According to rev-vdW-DF2 with HSE06 band edges, Sb at the Se position in Ge4SeS3 (space group P-1, No. 2) (ordered alloy, chemical potentials referenced to the elemental phases) (remark: not checked against measurements) has a formation energy with Fermi level in mid gap of 1.43 eV and a most stable charge with Fermi level in mid gap of -1 e.
At the r2SCAN with HSE06 band edges level, Rh at the In position in Al3InAs4 (space group P-43m, No. 215) (ordered alloy, chemical potentials referenced to the elemental phases) (remark: not checked against measurements) shows a formation energy with Fermi level in mid gap of 2.04 eV and a most stable charge with Fermi level in mid gap of -1 e.
At the rev-vdW-DF2 with HSE06 band edges level, an Ag interstitial defect in magnesium aluminate spinel (using elemental reference phases for the atomic chemical potentials) (remark: a lower state may be missing; not checked against measurements) shows a formation energy with Fermi level in mid gap of 6.69 eV and a most stable charge with Fermi level in mid gap of 1 e.
At the HSE level, Be at the Al position in Al2SbAs (space group P-4m2, No. 115) (ordered alloy, chemical potentials referenced to the elemental phases) (remark: not checked against measurements) shows a formation energy with Fermi level in mid gap of 0.84 eV, a most stable charge with Fermi level in mid gap of -1 e, a formation energy with Fermi level at valence band top (charge 0) of 1.31 eV and a formation energy with Fermi level at valence band top (charge -1) of 1.52 eV.
According to HSE, Cd at the Be position in wurtzite beryllium oxide (space group P63mc, No. 186) (using elemental reference phases for the atomic chemical potentials) (remark: not checked against measurements) has a formation energy with Fermi level in mid gap of 6.66 eV, a most stable charge with Fermi level in mid gap of 0.00 e, a formation energy with Fermi level at valence band top (charge +1) of 6.36 eV, a formation energy with Fermi level at valence band top (charge 0) of 6.66 eV, a formation energy with Fermi level at valence band top (charge -1) of 14.73 eV and a formation energy with Fermi level at valence band top (charge -2) of 22.87 eV.
According to r2SCAN with HSE06 band edges, Be on Sc's site in cubic Sc2O3 (space group Ia-3) (on the 24d site with 6 O neighbours at a mean 2.12 Å, with the pure elements as reservoirs) (remark: not checked against measurements) has a formation energy with Fermi level in mid gap of 4.89 eV and a most stable charge with Fermi level in mid gap of -1 e.
At the r2SCAN with HSE06 band edges level, Sc at the Al position in AlGa3P4 (space group P-43m, No. 215) (ordered alloy, chemical potentials referenced to the elemental phases) (remark: not checked against measurements) shows a formation energy with Fermi level in mid gap of -0.08 eV and a most stable charge with Fermi level in mid gap of 0.00 e.
At the r2SCAN with HSE06 band edges level, Gd at the Zn position in zinc blende ZnS (space group F-43m, No. 216) (using elemental reference phases for the atomic chemical potentials) (remark: the guest's 4f shell is frozen; not checked against measurements) shows a formation energy with Fermi level in mid gap of -1.71 eV and a most stable charge with Fermi level in mid gap of 1 e.
According to HSE, I at the Te position in CdMg3Te4 (space group P-43m, No. 215) (ordered alloy, chemical potentials referenced to the elemental phases) (remark: not checked against measurements) has a formation energy with Fermi level in mid gap of 0.19 eV, a most stable charge with Fermi level in mid gap of 1 e, a formation energy with Fermi level at valence band top (charge +1) of -1.19 eV and a formation energy with Fermi level at valence band top (charge -1) of 4.07 eV.
According to HSE, Te at the Se position in GeAsSe (space group Pnna, No. 52) (using elemental reference phases for the atomic chemical potentials) (remark: not checked against measurements) has a formation energy with Fermi level in mid gap of 0.57 eV, a most stable charge with Fermi level in mid gap of 0.00 e and a formation energy with Fermi level at valence band top (charge 0) of 0.57 eV.
According to r2SCAN+rVV10 with HSE06 band edges, a K interstitial defect in cubic zinc telluride (using elemental reference phases for the atomic chemical potentials) (remark: a lower state may be missing; not checked against measurements) has a formation energy with Fermi level in mid gap of 0.78 eV and a most stable charge with Fermi level in mid gap of 1 e.
According to rev-vdW-DF2 with HSE06 band edges, Nb on Zn's site in MgZnO2 (space group Pmc21) (an ordered alloy, with the pure elements as reservoirs) (remark: an unsure finite-size correction; not checked against measurements) has a formation energy with Fermi level in mid gap of -2.20 eV and a most stable charge with Fermi level in mid gap of 3 e.
According to HSE, a Pd interstitial defect in rhombohedral antimony telluride (using elemental reference phases for the atomic chemical potentials) (remark: an unsure finite-size correction; a lower state may be missing; a hybrid suits this metal reservoir poorly; not checked against measurements) has a formation energy with Fermi level in mid gap of -0.12 eV, a most stable charge with Fermi level in mid gap of 0.00 e and a formation energy with Fermi level at valence band top (charge 0) of -0.12 eV.
At the HSE level, a K interstitial defect in paraguanajuatite (bismuth selenide) (using elemental reference phases for the atomic chemical potentials) (remark: a lower state may be missing; not checked against measurements) shows a formation energy with Fermi level in mid gap of -0.95 eV, a most stable charge with Fermi level in mid gap of 1 e and a formation energy with Fermi level at valence band top (charge +1) of -1.37 eV.
At the r2SCAN with HSE06 band edges level, interstitial Pt in HfZrO4 (space group P21) (an ordered alloy, in the growth that favours it most, with chemical potentials relative to the elements of 0 eV for Pt) (remark: a lower state may be missing; not checked against measurements) shows a formation energy with Fermi level in mid gap of 6.27 eV.
According to r2SCAN with HSE06 band edges, Co at the Mg position in Zn3MgSe4 (space group P-43m, No. 215) (ordered alloy, chemical potentials referenced to the elemental phases) (remark: not checked against measurements) has a formation energy with Fermi level in mid gap of 2.26 eV and a most stable charge with Fermi level in mid gap of 0.00 e.